monoclinic Cs₂CaZn₂Se₃S (#8)
functional: r²SCAN
remark: doubtful
hole effective mass (harmonic mean over directions): 0.735 m_e

hexagonal Sc₆WSb₂(101̄0) surface (#189), thickness t = 19.6 Å
functional: HSE06
calculated band-gap energy: 0.00 eV

orthorhombic Hf₃AlC (#63)
functional: r²SCAN
lattice parameter a: 3.341 Å
b-axis length: 11.46 Å
length of lattice vector c: 8.991 Å

In3AlN4 (Amm2), neutral O interstitial, 32-atom cell, from the pure elements
functional: r²SCAN
formation energy: -0.48 eV

monoclinic aluminum niobate (#15)
functional: PBEsol
bulk elastic modulus: 232 GPa

monoclinic In₃GaAl₂N₆(100) surface (#5), thickness t = 14.9 Å
functional: r2SCAN+D3(BJ)
electron affinity χ: 4.21 eV

rhombohedral Sr₂CuO₂Cl (#166), substitutional F on the O site (F_O), 1 out of 8
functional: HSE06
substitution energy: 0.56 eV

monoclinic BaSrGa₂F₁₀ (#5)
functional: SevenNet-l3i5 (machine-learned potential)
G_Hill: 17.77 GPa
E_Hill: 48.79 GPa
highest phonon frequency at q = 0 for the cell used in the calculation: 560.7 cm-1
alloy formation enthalpy from the C2/c parent compounds SrGaF₅ and BaGaF₅: 3.402 meV/atom
Poisson's ratio (Voigt–Reuss–Hill average): 0.372
longitudinal wave velocity of the polycrystalline aggregate: 4.776 km s⁻¹

rhombohedral TiPd₄Al₃ (#166)
functional: mBEEF
electronic density of states near the Fermi level (within about 0.4 eV): 0.467 states/eV per atom

AsP3 (Pm), sheet, 1 layer
functional: rVV10
remark: doubtful
electron affinity χ: 4.08 eV

tetragonal NaFeP(101) surface (#129), thickness t = 9.8 Å
functional: PBEsol
electronic density of states near the Fermi level (within about 0.2 eV): 0.604 states/eV per atom
spin polarisation in the vicinity of the Fermi level: -14.95 %
largest atomic spin magnetic moment: 1.466 μB

trigonal Si₅C₃ (#156), neutral C vacancy (V_C) (site 2 of 3), supercell of 32 atoms, under silicon-rich conditions
functional: optB88-vdW
remark: doubtful: it includes the strain energy of another functional's geometry
formation energy: -1.10 eV

Y5PdCu4 (P4/mmm), (101) surface, 10.1 Å film
functional: HSE06
electronic density of states near the Fermi level (within about 0.2 eV): 0.524 states/eV per atom

V2Zn3HgGa2 (Fmmm)
functional: HSE06
longitudinal wave velocity of the polycrystalline aggregate: 4.920 km s⁻¹
isotropic aggregate VS: 2.770 km s⁻¹
elastic Debye temperature θD: 373.1 K

tetragonal Cu₂HgSiS₄(100) surface (#121), thickness t = 10.8 Å
functional: PBEsol
nearest-neighbor distance averaged over all atoms: 2.271 Å
geometric slab thickness excluding atomic radii: 11.09 Å
shortest nearest-neighbor distance: 2.094 Å

orthorhombic Lu₂InF₇ (#65)
functional: HSE06
optical absorption threshold at 10 per micron: 5.579 eV
optical reflectivity at a wavelength of 589 nm: 5.628 %
589 nm refractive index: 1.622
extinction coefficient κ (λ = 589 nm): 0.000
193 nm refractive index: 1.839
extinction coefficient κ (λ = 193 nm): 0.876

SnSb2Te4 (R-3m), Tl substituting for Sn, 1 in 4
functional: r2SCAN+rVV10
lattice parameter a: 4.328 Å
length of lattice vector c: 41.83 Å
average distance from the impurity site to the 6 nearest atoms: 3.198 Å
per-atom volume change ΔV/V0: -0.822 %

orthorhombic FePd₅ (#65)
functional: PET-OMat-S (machine-learned potential)
cell volume per atom: 14.9 Å³ per atom

Ti4Nb4Rh (I4/mmm), neutral Nb-on-Ti antisite, 27-atom cell
functional: rSCAN
electronic density of states near the Fermi level (within about 0.4 eV): 1.263 states/eV per atom

hexagonal nickel dioxide (#186)
functional: HSE06+D3
calculated band-gap energy: 2.65 eV

monoclinic CdZn₃STe₃ (#6), substitutional Br on the Te site (Br_Te) (site 3 of 6), 1 out of 12
functional: r²SCAN
lattice parameter a: 10.21 Å
b-axis length: 4.225 Å
length of lattice vector c: 10.28 Å
average distance from the impurity site to the 4 nearest atoms: 2.778 Å
per-atom volume change ΔV/V0: -0.121 %

orthorhombic CuSbS(010) surface (#62), thickness t = 7.9 Å
functional: SOGGA
work function: 4.73 eV

tetragonal NiCu₂Si(100) surface (#119), thickness t = 7.2 Å
functional: r²SCAN
surface formation energy: 1.71 J m⁻²

trigonal BaSc₂S₃(112̄0) surface (#164), thickness t = 7.6 Å
functional: PBEsol
surface formation energy: 0.85 J m⁻²